Computed values

* SnSe (010) [Cmcm] on MgB<sub>4</sub> (001): r²SCAN+rVV10 with HSE06 band edges valence offset (film less substrate) -0.30 eV, conduction offset (film less substrate) -0.49 eV
* GaAs<sub>1−x</sub>P<sub>x</sub> (x = 0.5)/AlAs<sub>1−x</sub>P<sub>x</sub> (x = 0.5) interface, pseudomorphic on GaAs(001): HSE06+SOC electron barrier from the first layer into the second -0.410 eV, hole barrier from the first layer into the second 0.598 eV, theoretical first layer's gap 1.734 eV, theoretical second layer's gap 1.923 eV